Simulation summary

PBEsol on r2SCAN geometries predicts that Ge on Ru's site in RuTi in Pm-3m (remark: not checked against measurements) has a defect formation energy of dissolved Ge, chemical potentials fixed by bulk Ge and bulk Ru of 0.96 eV.
PBEsol ΔSCF on HSE06 geometries predicts that a Si atom (bonded to 2 N at 1.81 to 1.85 Å and 2 Si at 2.25 to 2.32 Å; 1.1 Å from the defect's centre; 3.7 Å into the amorphous Si3N4 from the interface at the N face (000-1) of Al0.25Ga0.75N) at an N vacancy (charge -1; 3.7 Å into the amorphous Si3N4 from the interface at the N face (000-1) of Al0.25Ga0.75N) in a stack of Al0.25Ga0.75N with Si3N4 films on its polar faces (remark: atoms' shifts narrowly missed their lab check; one small model of the interface; the frozen core made Si's shifts 12% too large in test molecules) has a defect-induced shift in the Si 2p binding energy of the same atom of -1.58 eV, a contribution of initial-state effects to the silicon 2p XPS shift compared with the same atom without the defect of -1.24 eV and a final-state contribution to the Si 2p core-level shift relative to the same atom without the defect of -0.34 eV.
HISS predicts that an O vacancy near the interface of monoclinic HfO2(001) on amorphous SiO2 (0.7 Å into the monoclinic HfO2 from interface 1) (remark: one site in one model; a metastable level in HSE06; the defect moves or rebonds away from this site; its rebonding leaves an atom further out short of a bond; the same calculation in HSE06 missed its lab check) has a trap level E_t(+1/0) above E_V of monoclinic HfO2 of 5.22 eV.
RPBE predicts that a single Na adatom on Ta(110) (remark: the same calculation in r2SCAN+rVV10 missed its lab check on metal adatoms) has an adsorption energy relative to the free atom (negative = bound) of -2.014 eV.
DFT-r2SCAN gives a free-standing 1.56 nm diameter [2-1-10] nanowire of TaN in P-6m2 (52 atoms per repeat, as Ta26N26) (remark: magnetic here, unlike the bulk, perhaps spuriously; another spin state competes) a N(E_F) of 0.223 states/(eV atom).
r2SCAN+rVV10 gives Hf0.5Zr0.5O2 (polar orthorhombic, No. 29) doped with La on 12.5% of cation sites and F on 6.25% of anion sites (zero stress, one Hf14Zr14La4O60F4 special quasirandom structure (SQS)) a Z*(La), mean of 4.30 e, a Z*(Hf), mean of 5.18 e, a Z*(Zr), mean of 5.28 e, a Z*(O), mean of -2.62 e and a Z*(F), mean of -1.58 e.
r2SCAN+rVV10 gives an N atom (in C9H17HfN2; bonded to 2 C and Hf; one of 2 alike) of reacted HfCp(NMe2)3 (split into C9H17FHfN2 (with F from the slab, with no bond to the surface) and C2H6N (on Si)) on (2×1)-reconstructed Si(100) surface with each dimer atom capped by one F (at a coverage of 0.85/nm²) (remark: other products may be lower) a N-C bond distance of 1.45 Å, a N-Hf bond distance of 2.04 Å and a height z (z = 0 at the top heavy atom of the adsorbate-free surface) of 3.7 Å.
HSE06-D3(BJ)//r2SCAN+rVV10 predicts that the ligand transfer F* + BBr3 → Br* + BFBr2, which hands Br to a top Al atom (originally bonded to 4 F and 2 O) on amorphous AlOF (1.39 nm² cell) (remark: not checked against measurements; includes a rearrangement after desorption; one site of one small amorphous model; the starting site has a lower form) has a desorption energy (E_des) of the gas-phase product of -0.43 eV.
CCSD(T)//ωB97X-D3(BJ) gives the homogeneous gas reaction in which Si(CH3)3(OCH3) and Al(CH3)3 swap ligands to yield Si(CH3)4 and Al(CH3O)(CH3)2 (remark: not checked against measurements) a H(products) − H(reactants) at 298 K of -38.1 kJ mol⁻¹.
r2SCAN with a full core hole gives the mean spectrum of 8 random O atoms in gallium zinc oxide (amorphous, 5 Ga per 1 Zn) (pristine structure from quench run 8, 1 eV line broadening, absolute energy scale set by the measured peak of ZnO) (remark: such values missed their lab check; a learned potential made the glass) an oxygen K-edge XAS onset (0.25 Mb cross-section threshold) of 532.79 eV, an O K-edge XAS centroid (528–548 eV) of 538.80 eV and an energy of the sole O K-edge XANES peak of 534.7 eV.
rev-vdW-DF2 gives the C(CHCH3)CH(O)CHCHCH ring adsorbed on Rh(100) a d(C_ads–Rh_surf), shortest of 2.12 Å, a d(O_ads–Rh_surf), shortest of 1.96 Å, a longest carbon-carbon bond length in the adsorbate of 1.55 Å and a C-O bond length of the adsorbed species of 1.39 Å.
r2SCAN ΔSCF on r2SCAN+rVV10 geometries predicts that a Co atom (in CHCoO2; bonded to 2 O and C, and to 2 O of the surface) of the adsorbed product of the step O-Co(C5H5)* + HCOOH → O-Co(O2CH)* + CpH (earlier: CoCp2 binds at O-H and loses Cp as CpH) on α-cristobalite SiO2(101) with 4.9 single silanols per nm² (coverage 0.61 per nm²) (remark: not checked against measurements; the product may have lower forms; less sure, as electrons probably drifted into a level that the hole pulls down; about the mean of a spin-split line; functionals disagree widely; less sure for a transition metal in a compound) has a ΔBE Co 2p3/2 (ref. Co bonded to 7 C in gaseous CpCo(CO)2) of 1.26 eV and a final-state (screening) part of the Co 2p3/2 shift (relative to Co bonded to 7 C in gaseous CoCp(CO)2) of 1.02 eV.
r2SCAN-D4//ωB97X-D3(BJ) gives the product complex for the gas-phase ligand-exchange reaction SiCl2(CH2CH3)2 + Zn(C2H5)2 → SiCl(CH2CH3)3 + Zn(C2H5)Cl (in the singlet electronic state) (remark: not checked against measurements) a 298 K enthalpy referenced to the isolated reactants of -95.1 kJ mol⁻¹.
DFT-HSE06 predicts that a silicon–silicon defect pair (Si(B)–Si(B)) in zinc-blende BN (charge +1, spin 1/2, about C2v symmetry, nucleus: B with 4 N at 1.53 to 1.58 Å, 2.55 Å from the atom with the most spin, mean of 2 alike) (remark: in a test radical the isotropic part was over 25% off the all-electron value) has an isotropic ¹¹B hyperfine coupling constant of 8.06 MHz and a b(¹¹B) (A∥ = a + 2b) of 1.51 MHz.
RPBE gives a lone Fe ad-atom on W(110) (remark: the same calculation in r2SCAN+rVV10 missed its lab check on metal adatoms) an adsorption energy relative to the free atom (negative = bound) of -4.092 eV.
PBEsol ΔSCF on r2SCAN+rVV10 geometries gives a surface Hf atom (bonded to 6 O, and to N of the adsorbate; 1.5 Å below the adsorbate-free surface's top heavy atom; one of 2 alike) beside the adsorbed product of the step O-Hf(NEtMe)3* + O → O-Hf(NEtMe)2(NMeCHMe)* + OH (earlier: Hf(NEtMe)4 binds at O-H and loses NEtMe as HNEtMe) on hydroxyl-covered monoclinic HfO2(-111) with OH densities of 2.3 nm⁻² (terminal) and 2.3 nm⁻² (bridging) (at a coverage of 0.76/nm²) (remark: its lab check passed, but had no case like this; the product may have lower forms; less sure, as electrons probably drifted into a level that the hole pulls down; less sure for a transition metal in a compound) a binding energy offset of the hafnium 4f7/2 photoemission peak from the substrate's own peak of 0.11 eV.
rev-vdW-DF2 predicts that the reaction Zr(CH2)(CH3)* → Zr(CH3)* + CH2* on Al-terminated D0₂₃-ZrAl3(110) (remark: this method missed its lab check; the saddle has no imaginary mode on a rigid slab) has an E_TS − E_IS, with the adsorbed reactant as initial state of 0.89 eV.
DFT-r2SCAN predicts that an ordered alloy formed by replacing 1 out of every 16 Cu atoms with Mn in Cu in Fm-3m, cubic (Cu15Mn (neutral, Im-3m), loaded in tension along [110] with the transverse and shear stresses relaxed) has an interatomic distance for the most elongated Cu–Cu neighbor pair under 0% tensile strain of 2.524 Å, an interatomic distance for the most elongated Cu–Cu neighbor pair under 1% tensile strain of 2.552 Å, an interatomic distance for the most elongated Cu–Cu neighbor pair under 2.5% tensile strain of 2.595 Å, an interatomic distance for the most elongated Cu–Cu neighbor pair under 5% tensile strain of 2.670 Å, an interatomic distance for the most elongated Cu–Cu neighbor pair under 6.2% tensile strain of 2.708 Å and an interatomic distance for the most elongated Cu–Cu neighbor pair under 6.9% tensile strain of 2.728 Å.
r2SCAN+rVV10 gives Zr/GaS monolayer with one upper-face S monovacancy (one Zr atom, no substrate) (relaxed adsorption geometry, approach from above) a Q_B(Zr) of 1.35 e, a site-projected moment of Zr (Hirshfeld scheme) of 0.00 Bohr magnetons, a total spin moment M_tot of 0.0 Bohr magnetons, a shortest Zr–Ga distance d_min of 2.60 Å and a shortest Zr–S distance d_min of 2.62 Å.
r2SCAN ΔSCF on r2SCAN+rVV10 geometries predicts that a C atom (in C4H10AlO; bonded to 3 H and Al) of the adsorbed product of the step AlMe2(OiPr) → AlMe(OiPr)* + Me* on adsorbate-free Ir (111) facet (at a coverage of 0.98/nm²) (remark: its lab check passed, but had no case like this; the product may have lower forms) has a C 1s binding energy (referenced to the Fermi level, calibrated to one measured line) of 283.04 eV.
RPBE gives CdTe in F-43m (in shear on (110) along [1-10], other stresses relaxed) (remark: not checked against measurements; in r2SCAN an instability sets in before the peak) a shear strain (engineering) at peak stress of 56 %.
DFT-HSE06 predicts that Al on Zr's site next to N on O's site in monoclinic ZrO2 in P21/c (charge +1, spin 1/2, on the O site with 3 Zr at a mean 2.09 Å, about C1 symmetry, nucleus: O with 3 Zr at 2.11 to 2.23 Å and 1 Al at 2.41 Å, 2.7 Å from the atom with the most spin) (remark: this charge is never the stable one) has a ¹⁷O Fermi contact term of -6.70 MHz, an anisotropic part b of the ¹⁷O hyperfine interaction (A∥ = a_iso + 2b) of -3.82 MHz, an e²qQ/h for ¹⁷O of -0.49 MHz, a η of 0.81, a net spin within the atom's Voronoi cell of 0.021 electrons and a spin-up minus spin-down s occupation in the atom's PAW sphere of 0.001 electrons.
DFT (LDA) gives Ruddlesden-Popper Ba4Ti3O10 ((001) film at 0% biaxial strain, space group Fmm2, the ideal Ruddlesden-Popper cell's axes a ≤ b) (remark: not checked against measurements) an average polar shift of Ti in the a direction of 0.058 Å, a polar displacement parallel to b averaged over titanium sites of 0.058 Å and an average polar displacement of Ti along c of 0.000 Å.
DD-RSH-CAM predicts that the aluminum interstitial in ζ-Nb2O5 (remark: a lower state may be missing; this method missed its lab check) has a charge-state transition level (3+/2+) under the CBM of 0.78 eV.
r2SCAN with a full core hole gives an O atom (neighbours Ga at 1.86 Å (which has 4 O), Zn at 2.15 Å (5 O), In at 2.19 Å (5 O), In at 2.23 Å (6 O); 3.33 Å from the defect) at an O vacancy (charge 0; the missing O was bonded to 2 In and 2 Ga; nearest metals Ga at 1.7 Å, In at 1.9 Å, Ga at 2.6 Å, In at 2.7 Å and Ga at 3.6 Å) in a-InGaZnO (In:Ga:Zn = 2:3:1) (remark: such values missed their lab check; a learned potential made the glass) a shift in the O K-edge absorption threshold with respect to the same atom without the defect of 0.21 eV and an O K-edge NEXAFS centroid shift referenced to the same atom without the defect of 0.11 eV.
r2SCAN on HSE06 geometries predicts that a zinc-for-lanthanum substitution in hexagonal La2O3 in P-3m1, trigonal (charge 0, spin 1/2, about Cs symmetry, nucleus: O with 5 La at 2.70 to 2.80 Å and 3 O at 2.97 to 3.11 Å, with the most spin) (remark: a lower, rearranged state exists; in a test radical the isotropic part was over 25% off the all-electron value) has a ¹⁷O Fermi contact term of -86.0 MHz and an anisotropic part b of the ¹⁷O hyperfine interaction (A∥ = a_iso + 2b) of -114 MHz.
ωB97M-V/C-PCM//B3LYP-D4 gives H3PO4 attack on the phosphosilicate glass (PSG) model cluster PO(OH)2-OPO(OH)2 in water with rupture of the P–O bond (3 further explicit waters, etchant at 1 mol/L, a second alternative to the lowest path found, dissociative path) (remark: this method missed its lab check; rough, as a constrained structure stands in for a saddle) a Gibbs energy of activation at 25 °C taken as the largest increase from the reactants or any preceding minimum of 133.4 kJ mol⁻¹.
r2SCAN+rVV10 on rev-vdW-DF2 geometries gives an ordered monolayer of the sulfonic acid C18H38O3S (R-SO3H → RSO3* + ½ H2, R = octadecyl) on Au(111) (clean surface) (remark: not checked against measurements; without the herringbone reconstruction; a small difference, which magnifies errors) a ΔE_rxn per additional molecule for a coverage change from 3.43 to 3.92 nm⁻² (exothermic if negative) of -2.3 eV and a ΔE_rxn per additional molecule for a coverage change from 3.92 to 4.58 nm⁻² (exothermic if negative) of -2.5 eV.
RPBE//rev-vdW-DF2 predicts that CCO* → C2* + O* on Mo(321) precovered with 18.9 O/nm² (supercell area of 1.11 nm²) (remark: the surface itself rearranges; the layer rearranges into a higher form than its reference, and a lower one may exist; an adsorbed state may be short-lived; the layer has a lower arrangement that the search missed; the barrier may be too high, as the path starts above the reactants' lowest state; counts from the reactant's rearranged layer; the top may be too high, as its layer is in a higher form than the reactant's; may include a further rebuilding of the surface) has an activation energy of the reverse reaction from the separately adsorbed products of 2.92 eV.
DD-RSH-CAM predicts that a platinum-for-tantalum substitution in LiNbO3-type LiTaO3 (remark: spin-orbit coupling matters here, and is left out; less sure for a partly filled d or f shell; the carriers may be the host's own; a charge may not be stable) has a charge-state transition level (3+/2+) referenced to the VBM of 1.60 eV and a charge-state transition level (3+/2+) under the CBM of 4.94 eV.
r2SCAN+rVV10 on rev-vdW-DF2 geometries gives an ordered monolayer of the carboxylic acid C19H38O2 (R-COOH → RCOO* + ½ H2, R = octadecyl) on Nb(110) (clean surface) (3.72 molecules per square nanometre, with 2 in the computational cell) (remark: not checked against measurements; a carboxylate has bent over, and binds through its carbon too) a grafting energy per molecule from the vapour onto the ungrafted surface (favourable when negative) of -5.06 eV.
DFT-HSE06 predicts that interstitial H in amorphous In-Ga-Zn-O with an In:Ga:Zn atomic ratio of 1:2:1 (171-atom supercell, sample 8) (remark: a learned potential made the glass; the activation energy is too high, to judge by measurements) has an E_m (long-range, from the deepest site), q = +1 of 1.50 eV.